| formula | symmetry | case | functional | remark | result |
|---|---|---|---|---|---|
| bixbyite In2O3 | Ia-3 | In-site vacancy (VIn), charge +1, spin 1, on the In site with 6 O at a mean 2.19 Å, about C1 symmetry, nucleus: In with 6 O at 2.07 to 2.29 Å, 2.29 Å from the atom with the most spin | HSE06 hybrid DFT | a lower, rearranged state exists; the state is in doubt; the sign means little, as η is near 1 | e²Qq/h of ¹¹⁵In 142 MHz; asymmetry parameter η 0.98 |
| GaInO4Zn | P2/m | zinc divacancy (VZn–VZn), Ga and Zn ordered in rows, charge -1, spin 1/2, about C1 symmetry, nucleus: In with 6 O at 2.08 to 2.27 Å, 2.27 Å from the atom with the most spin | DD-PBE0 on HSE06 geometries | - | e²Qq/h of ¹¹⁵In -209 MHz; N↑ − N↓ in the atom's Voronoi cell 0.001 electrons |